* the reaction SiClOH* → SiOH* + Cl* on Si-terminated Mo5Si3(110): RPBE//rev-vdW-DF2 barrier height from the adsorbed reactant to the transition state 0.88 eV
* the reaction cyclo[CH2CH2CH2CH2CH2CH]* → cyclo[CH2CH2CH2CH2CHCH]* + H* on Ru(10-15): rev-vdW-DF2 (remark: this method missed its lab check) barrier height from the adsorbed reactant to the transition state 0.10 eV
* CH2C(CH)CH2_ads → CH2C(CH)CH_ads + H_ads step on the Ru/Si-terminated surface of CsCl-type RuSi(110): optB88-vdW//rev-vdW-DF2 (remark: the same calculation in rev-vdW-DF2 missed its lab check) barrier height from the adsorbed reactant to the transition state 0.91 eV
* splitting of RhCl(PF3)* into co-products RhCl* and PF3* on the (211) face of rhodium: rev-vdW-DF2 (remark: this method missed its lab check) barrier height from the adsorbed reactant to the transition state 0.27 eV